First-principles data

LAK ΔSCF on r2SCAN geometries gives an O atom (neighbours Ga at 1.92 Å (which has 4 O), Ga at 1.98 Å (4 O), Zn at 2.06 Å (4 O), Zn at 2.09 Å (4 O); 1.46 Å from the defect) at an O vacancy (charge +2; the missing O was bonded to 1 In, 1 Ga and 2 Zn; nearest metals Zn at 1.7 Å, Zn at 2.1 Å, Ga at 2.3 Å, In at 2.7 Å and Zn at 3.1 Å) in amorphous In-Ga-Zn oxide (In:Ga:Zn = 1:1:4) (remark: not checked against measurements; a learned potential made the glass; without the cell's charged background, about 0.2 eV higher per unit of positive charge) a core-level O 1s binding-energy shift (relative to its element's mean in the defect-free film) of 1.31 eV.
r2SCAN predicts that an ordered alloy with Si on 1 of 8 N sites in GaN (gallium mononitride) [#186] (wurtzite structure, neutral Ga8N7Si cell of symmetry P3m1, in tension along [0001], other stresses relaxed) has a distance between the Ga-N neighbours that the load stretches most (at 9.6% tensile strain) of 2.393 Å, a distance between the Ga-N neighbours that the load stretches most (at 10% tensile strain) of 2.479 Å, a distance between the Ga-N neighbours that the load stretches most (at 10.3% tensile strain) of 2.561 Å and a distance between the Ga-N neighbours that the load stretches most (at 12.5% tensile strain) of 4.018 Å.
r2SCAN on PBEsol geometries predicts that Sn on Al's site at the 1/2⟨110⟩ edge dislocation in Al (aluminium) [#225] (Burgers vector 1/2⟨110⟩, line along ⟨112⟩, glide plane (111), one defect per 9.8 Å of line) (remark: this method missed its lab check) has a binding energy to the dislocation (positive if they attract) of 0.52 eV.
r2SCAN predicts that zinc blende GaN doped with 16.7% Gd on the cation sites (stress-free, one quasi-random Ga40Gd8N48 cell) (remark: not checked against measurements) has a lattice constant a of 4.634 Å.
HSE06 ΔSCF on r2SCAN+rVV10 geometries predicts that an N atom (bonded to 2 C and Ta; one of 3 alike) of intact adsorbed Ta(NMe2)5 on clean amorphous InGaZnO$_4$ surface (coverage 0.86 per nm²) (remark: its lab check passed, but had no case like this; one small patch, and a learned potential made the glass; partly dissociated, with a bond stretched by over 18%; at best metastable, as a reacted form is lower; a bond of the surface opens) has a core-level N 1s binding energy (from the vacuum level of the adsorbate-free surface, calibrated to one measured line) of 403.54 eV.
r2SCAN with half a core hole predicts that an O atom (neighbours Ga at 1.89 Å (which has 5 O), In at 2.16 Å (5 O), In at 2.22 Å (6 O), In at 2.25 Å (5 O); 3.89 Å from the defect) at an O vacancy (charge +2; the missing O was bonded to 1 In and 2 Ga; nearest metals Ga at 2.1 Å, In at 2.3 Å, Ga at 2.8 Å, In at 3.4 Å and Ga at 3.4 Å) in amorphous indium gallium oxide with an atomic In:Ga ratio of 3:1 (1 eV broadening, energy scale calibrated to ZnO's measured peak) (remark: not checked against measurements; a learned potential made the glass; includes a lasting rearrangement of the glass) has a peak cross-section of the O K-edge absorption (1st of 4 peaks) of 0.98 Mb, a peak cross-section of the O K-edge absorption (2nd of 4 peaks) of 0.98 Mb, a peak cross-section of the O K-edge absorption (3rd of 4 peaks) of 0.97 Mb and a peak cross-section of the O K-edge absorption (4th of 4 peaks) of 0.84 Mb.
r2SCAN gives an O atom (bonded to 1 In and 3 Zn; 3.96 Å from the defect) at an O vacancy holding two H (charge +2; as one H on metal and a hydroxyl; the missing O was bonded to 2 In and 2 Zn; nearest metals Zn at 1.9 Å, In at 2.0 Å, In at 2.3 Å, Zn at 3.0 Å and Zn at 3.5 Å) in amorphous indium zinc oxide with an atomic In:Zn ratio of 1:2 (remark: not checked against measurements; a learned potential made the glass; without the cell's charged background, about 0.2 eV higher per unit of positive charge; with the core hole its sign may differ) an initial-state O 1s binding-energy shift (relative to its element's mean in the defect-free film) of -0.02 eV and an initial-state O 1s binding-energy shift (relative to the same atom without the defect) of 0.25 eV.
HSE06 on r2SCAN geometries gives a Zn atom (bonded to 5 O; 2.57 Å from the defect) at an O vacancy holding two H (charge +2; as one H on metal and a hydroxyl; the missing O was bonded to 2 In and 2 Ga; nearest metals Ga at 1.8 Å, Ga at 2.2 Å, In at 2.4 Å, In at 2.5 Å and Zn at 3.5 Å) in amorphous InGaZnO_x (In/Ga/Zn molar ratio 4/2/3) (remark: such values missed their lab check; a learned potential made the glass) a quadrupole coupling C_Q of ⁶⁷Zn of 22.1 MHz.